{"compound": "alpha-quartz silica", "space_group": "P3221", "system": "Re on the Si site, total spin moment of 1 μB in the 0 charge state and 2 μB in the -1 charge state, with a metastable structure in the -1 charge state", "method": "DFT (r2SCAN)", "remark": "such values missed their lab check", "emission FWHM at 0 K for hole capture in charge state -1 [eV]": 0.62}
{"compound": "monoclinic hafnia", "system": "Ru interstitial, total spin moment of 0 μB in the 0 charge state and 1 μB in the -1 charge state, with a metastable structure in the 0 charge state", "method": "DFT (r2SCAN)", "remark": "a lower electronic state was found; one charge is never the lowest (negative U); the host also self-traps holes; such values missed their lab check", "emission FWHM at 0 K for hole capture in charge state -1 [eV]": 0.47}